Computed values

compound & space group & case & functional & remark & ΔE_sub [eV] \\
\hline
As3Ga2In3Sb2 & F222 & Ge dopant on a Ga site, 1 in 6 & r2SCAN+rVV10 & doubtful: it includes the strain energy of another functional's geometry & 1.19 \\
Ca2Pt3RhSi4 & C222 & Sc dopant on a Ca site, 1 in 6 & DFT-PBEsol & - & -0.10 \\
NiSi & Pmmn & Pd substituting for Ni, 1 in 16 & DFT-r2SCAN & - & 0.28 \\
1T-titanium disulfide & - & Ce dopant on a Ti site, 1 in 9 & rVV10 & - & -0.41 \\
Al2O9Sr3Ta & P-3m1 & Si dopant on an Al site, 1 in 6 & DFT-HSE06 & - & -1.82 \\
SiW & P4/nmm & Ge dopant on a Si site, 1 in 16 & DFT (LDA) & doubtful: it includes the strain energy of another functional's geometry & 0.76 \\
RbIO3 & Pmn21 & P substituting for O (2-fold site), 1 in 24 & DFT-HSE06 & - & 4.50 \\
GaRh9W2 & P4/mmm & In dopant on a Ga site, 1 in 4 & PET-OMAD-S (machine-learned potential) & - & 0.63 \\
BaIn2Ir4Sn4 & I-42m & As dopant on a Sn site, 1 in 12 & MS1 & doubtful: it includes the strain energy of another functional's geometry & 0.03 \\
GaSe4Ta4Te4 & F-43m & Pb dopant on a Ga site, 1 in 4 & PET-MAD-S 1.6 (machine-learned potential) & - & 1.42 \\
Al6MoZr & P4/mmm & Y dopant on a Zr site, 1 in 4 & PET-OMAD-S (machine-learned potential) & - & 0.97 \\
hexagonal ditantalum nitride & P-31m & Mo dopant on a Ta site, 1 in 18 & DFT-HSE06 & - & 1.16 \\